Simulation summary

crystal & space group & method & calculated bandgap energy [eV] \\
\hline
monoclinic LaAg(IO₃)₄ & Cc & HSE06 & 4.05 \\